Calculated properties

Calculations on a C atom (in C7H19N2Sn; bonded to H, 2 C and Sn) of the adsorbed product of the step O-H* + Sn(iPr)(NMe2)3 → O-Sn(iPr)(NMe2)2* + HNMe2 on hydroxyl-terminated wurtzite ZnO(0001) with bridging OH at a surface density of 5.6 nm⁻² (coverage 0.92 per nm²) with r2SCAN ΔSCF on r2SCAN+rVV10 geometries (remark: its lab check passed, but had no case like this; the slab has an unscreened polarization field; the slab's own field lowers the top's lines by roughly 0.2 eV against the substrate's; the product may have lower forms) yield an EB(C 1s) (adsorbate-free surface E_vac = 0, calibrated to one experimental line) of 288.14 eV.

Calculations on Sc on Hf's site next to interstitial Cu in monoclinic HfO2 (P21/c) (charge +1, spin 1/2, about C1 symmetry, nucleus: O with 1 Cu at 1.90 Å, 2 Hf at 2.10 to 2.17 Å and 1 Sc at 2.22 Å, 1.9 Å from the atom with the most spin) with HSE06 yield a ¹⁷O isotropic hyperfine coupling constant of -33.5 MHz, a ¹⁷O anisotropic hfi parameter (A∥ − a)/2 of -16.4 MHz, a ¹⁷O nuclear quadrupole coupling e²Qq/h of -3.40 MHz, an EFG asymmetry (Vxx − Vyy)/Vzz of 0.21, a net spin within the atom's Voronoi cell of 0.091 electrons and a site-projected net spin of s character (PAW sphere) of 0.004 electrons.

Calculations on the etch step (*CH2)SiF(CH3)2 + HF(g) → *CH3 + SiF2(CH3)2(g) (HF breaking the last Si-C back bond) on OH-terminated SiO2(101) (α-cristobalite, single silanols, 4.9 OH nm⁻²) (1.63 nm² cell) with RPBE//r2SCAN+rVV10 (remark: not checked against measurements) yield an adsorption energy ΔE_ads of the unreacted species (more negative = more strongly bound) of -0.08 eV, a ΔE_rxn with reactants and products at infinite separation of -1.57 eV, an energy change on forming the adsorbed products from the separated reactants of -1.34 eV and an energy required to desorb the volatile reaction product of -0.23 eV.

With a mean-field microkinetic model on optB88-vdW//rev-vdW-DF2 (worse than guessing on published processes), we obtain for thermal ALD of Ru on Ru(10-15) from Ru(chd)(CO)3, then O3, then H2 (doses: 10 Pa for 2 s then 100 Pa for 10 s then 100 Pa for 10 s, with 5 s purges, chd: 1,3-cyclohexadiene) (remark: this model missed its lab check; every site acts as a step edge in the model; the precursor already loosens a ligand as it lands; the model has no sink for the precursor's carbon, so any that stays limits growth; saturation is unsure, as dense layers rebuild the surface; the window has gaps) a T_min of the ALD window (scan range 50–400 °C) of 50 °C.

With PBEsol, we obtain for the band of the rock of CH3 bonded to N (mixed with the antisymmetric N-C stretch of CH3 bonded to N; the 3rd highest in wavenumber of 3 such; 6 modes per cell) at the reacting site after the step O-H* + Hf(NMe2)4 → O-Hf(NMe2)3* + HNMe2 on AlN(10-10) slab with a single H adsorbed on every top-layer N and a single OH on every top-layer Al (0.9 nm² cell) (remark: the product may have lower forms) an ω_harm (intensity-weighted mean) of 1041 cm⁻¹.

Calculations on an O atom (bonded to 2 Ga and 1 Zn at 1.87 to 2.04 Å) in a-GaZnO (Ga:Zn = 1:2) (defect-free, quenched sample 3) with r²SCAN (remark: such values missed their lab check; a learned potential made the glass) yield an electric quadrupole coupling constant C_Q of the O-17 nucleus of 4.58 MHz and an electric-field-gradient (EFG) asymmetry η of 0.39.

Calculations on Sn on Ga's site next to a vacancy of Ga in zinc-blende GaAs (F-43m) (charge 0, spin 1, about Cs symmetry, nucleus: As with 3 Ga at 2.44 to 2.46 Å, with the most spin) with r2SCAN on HSE06 geometries (remark: probably depends on the cell's size) yield a net spin within the atom's Voronoi cell of 0.345 electrons.

With PBEsol, we obtain for randomly placed Ti atoms on Zr sites in zirconium mononitride (ZrN) (Fm-3m, no. 225) (2.9 per 100 lattice sites, or 6% of the Zr sites) a closest Ti···Ti contact of 3.12 Å, a minimum interatomic distance r_min for Ti-Zr pairs of 3.14 Å, a minimum interatomic distance r_min for Ti-N pairs of 2.17 Å, a closest Zr···Zr contact of 3.15 Å, a minimum interatomic distance r_min for Zr-N pairs of 2.23 Å and a closest N···N contact of 3.04 Å.